- a 2-atom Mo cluster on bare rutile TiO2(110), lowest form found, unreacted with the surface: r2SCAN+rVV10 (remark: this method missed its lab check; depends on the slab's thickness) E_b = [n E_adatom/slab − E_cluster/slab − (n − 1) E_slab]/n 0.75 eV, dissociation energy for loss of one atom as an isolated adatom 1.49 eV, E/atom above the bulk metal 2.81 eV, per-atom atomisation energy of the adsorbed cluster into gas-phase atoms, leaving the clean slab 3.17 eV
- gas-phase dissociative ionization e⁻ + ZnMe2(NH3) → ZnMe(NH3)⁺ + CH3 + 2 e⁻: CCSD(T)//ωB97X-D3(BJ) (remark: not checked against measurements) 0 K thermochemical threshold energy 8.16 eV
- H interstitial near the Si(001) interface with Si4O5N2, 0.5 Å into the amorphous Si4O5N2 from interface 1, bonded to 1 Si at charge +1, bonded to 1 Si at charge -1, Fermi level at the VBM of Si, against H2 molecules: r2SCAN meta-GGA (remark: one site in one model; includes a wider rearrangement of the stack; not checked against measurements) formation energy (q = +1) 0.13 eV
- (-111)-oriented monoclinic ZrO2 after surface hydroxylation (4.5 × 10¹⁴ OH/cm² in bridging sites), C atom (in C5H7O2; bonded to O and 2 C; one of 2 alike) of reacted acetylacetone (enol) (split into C5H7O2 (on Zr) and H (on O)), adsorbed at an areal density of 0.75/nm²: PBEsol ΔSCF on r2SCAN+rVV10 geometries (remark: its lab check passed, but had no case like this; other products may be lower; less sure, as electrons probably drifted into a level that the hole pulls down) C 1s XPS binding energy referred to the vacuum level of the surface before adsorption and calibrated to a single measured peak 291.64 eV
- tetragonal strontium titanate [I4/mcm], V_Sr–H_i, charge 0, spin 1/2, about C1 symmetry, nucleus: Sr with 12 O at 2.56 to 2.93 Å, 2.93 Å from the atom with the most spin: r2SCAN on HSE06 geometries (remark: this charge is never the stable one; some of the distortion may be the host's own; the isotropic part lacks core polarization) isotropic hyperfine interaction constant A_iso for ⁸⁷Sr 4.23 MHz, axial part (A∥ − A_iso)/2 of the ⁸⁷Sr hyperfine interaction -0.12 MHz
- low-density non-crystalline InGaZnO4 (mass density 5.53 g/cm³), 24 Zn atoms, quenched structure 2, no defects: HSE06 on r2SCAN geometries (remark: such values missed their lab check; a learned potential made the glass) all-site mean magnitude of C_Q (eQV_zz/h) for ⁶⁷Zn 26.0 MHz, average absolute ⁶⁷Zn NQCC (C_Q) across the 15 sites bonded to 4 O atoms 24.1 MHz, average absolute ⁶⁷Zn NQCC (C_Q) across the 7 sites bonded to 5 O atoms 22.9 MHz
- wurtzite AlN doped with 8.33% Sc on the cation sites, stress-free, Al44Sc4N48 SQS supercell, one configuration: DFT (PBEsol) (remark: the same calculation in r2SCAN+rVV10 missed its lab check) ordinary component of the high-frequency dielectric tensor, E ⊥ c 4.76, out-of-plane optical dielectric constant (parallel to c) 5.01
- vacancy-compensated Mg-doped zinc-blende GaN (6.25% of cation sites substituted, 2.08% of N sites vacant), stress-free, Ga45Mg3N47 SQS supercell, one configuration: r2SCAN meta-GGA (remark: not checked against measurements) energy referenced to the wurtzite polymorph 15.3 meV per formula unit
- Li2Pt [P6/mmm]: r2SCAN with spin–orbit coupling (remark: not checked against measurements; the lattice has imaginary phonons at 295 K in one or more functionals) ballistic conductance per unit area across the (0001) plane 0.862 ×10¹⁵ S/m², ballistic conductance per unit area across the (10-10) plane 0.290 ×10¹⁵ S/m², ballistic conductance per unit area across the (11-20) plane 0.282 ×10¹⁵ S/m², ballistic conductance per unit area across the (10-11) plane 0.713 ×10¹⁵ S/m², orientation-averaged ballistic conductance per unit area 0.541 ×10¹⁵ S/m²
- N2H4(ads) on Br-precovered Mo(110) with an Br areal density of 5.3 × 10^14 cm⁻², periodic surface cell of 1.12 square nanometres: RPBE//rev-vdW-DF2 (remark: the same calculation in rev-vdW-DF2 missed its lab check on clean surfaces; the layer rearranges into a higher form than its reference, and a lower one may exist) E_ad (negative = bound) -0.35 eV, adsorption energy relative to that on the clean surface (positive = destabilized) 0.56 eV
- the reaction SiH2F2* → SiH2F* + F* on Ru/Si-terminated CsCl-type RuSi(110): rev-vdW-DF2 (remark: this method missed its lab check; it probably has a faster way to split) E_TS − E_IS, with the adsorbed reactant as initial state 1.21 eV, TS energy vs. gas-phase reactant -0.40 eV
- gas-phase ion-pair formation e⁻ + YCl3(NHMe2) → YCl3⁻ + HNMe2⁺ + e⁻: PBE0-D3(BJ)//ωB97X-D3(BJ) (remark: not checked against measurements) 0 K thermochemical threshold energy 8.17 eV
- amorphous indium gallium zinc oxide with an atomic ratio of In:Ga:Zn = 1:2:1, O atom (bonded to 2 Ga and 1 Zn; 2.24 Å from the defect) at interstitial H (charge +1; as a hydroxyl; nearest metals Ga at 2.4 Å, Ga at 2.4 Å, Zn at 2.4 Å, Ga at 2.7 Å and Zn at 2.8 Å): r2SCAN meta-GGA (remark: not checked against measurements; a learned potential made the glass; without the cell's charged background, about 0.2 eV higher per unit of positive charge; with the core hole its sign may differ) initial-state ΔBE(O 1s) vs. the O mean in the defect-free film 0.27 eV, initial-state chemical shift of the O 1s XPS binding energy from the same atom's defect-free value 0.18 eV
- monoclinic hafnium oxide [P21/c], Lu_Hf, net spin moment: 2 μB for charge +1, 1 μB for charge 0: HISS (remark: the same atoms are lower as another defect; from an extrapolated curve; such values missed their lab check) reorganisation energy λ for q = +1, starting at the q = 0 equilibrium geometry 1.27 eV, S (q = +1, from the q = 0 geometry) 40
- (0001)-oriented wurtzite AlN between short-circuited (110)-oriented MoSi2 electrodes, 8 cation planes thick, tetragonal MoSi2 strained to fit the film, abrupt single-domain model: r2SCAN+rVV10 (remark: not checked against measurements; an electrode reconstructed) out-of-plane zero-field polarization of the structure at the film center, relative to the layered hexagonal phase 135.0 μC/cm², dielectric displacement at the film centre 134.8 μC/cm², ε_zz at the film center (relative to bulk at the same in-plane lattice) 0.0 %
- polar orthorhombic (Pca2_1) HfO2, Gd on 6.25% of cation sites, Si on 3.12% of cation sites, compensating O vacancies on 1.56% of O sites, stress-free, Hf29Gd2SiO63 SQS supercell, one configuration: r2SCAN+rVV10 mass density 10.103 g/cm3, effective frequency of the polar lattice vibrations 296 cm⁻¹